1. orthorhombic lanthanum iridium oxide LaIrO3 (space group No. 62): r²SCAN square root of the a-axis mean-square displacement of O at 298 K 0.086 Å, √⟨u_b²⟩ of O at 298 K 0.085 Å, u_rms of O along c at 298 K 0.083 Å